DFT results

Within HSE06, AuPt$_{5}$Mg$_{6}$ [P2/m, no. 10] is found to have an electronic density of states near the Fermi level (within about 0.4 eV) of 0.195 states/eV per atom.
VNbP [P31m, no. 157] was studied in HSE06, where its electronic density of states near the Fermi level (within about 0.4 eV) equals 0.431 states/eV per atom.